Q: What does Boltzmann equation in r2SCAN+U give for Ni2GeO4 in Fd-3m?
A: The relative contribution of phonon coherences to the lattice thermal conductivity at 300 K (BTE, r2SCAN+U) is 2.00 % and the mean phonon Γ/ω at 300 K (r2SCAN+U BTE) is 0.90 %.

Q: What does Boltzmann equation in r2SCAN+U give for MoO(PO4) in Cc?
A: The relative contribution of phonon coherences to the lattice thermal conductivity at 300 K (BTE, r2SCAN+U) is 5.00 % and the mean phonon Γ/ω at 300 K (r2SCAN+U BTE) is 1.70 %.

Q: What does Boltzmann equation in r2SCAN+U+rVV10 give for cubic CaMo2O4 in Fd-3m?
A: The relative contribution of phonon coherences to the lattice thermal conductivity at 300 K (BTE, r2SCAN+U) is 4.00 % and the mean phonon Γ/ω at 300 K (r2SCAN+U BTE) is 0.90 %.

Q: What does Boltzmann equation in r2SCAN+U give for orthorhombic Ti2VO4 in Fdd2?
A: The relative contribution of phonon coherences to the lattice thermal conductivity at 300 K (BTE, r2SCAN+U) is 4.00 % and the mean phonon Γ/ω at 300 K (r2SCAN+U BTE) is 1.30 %.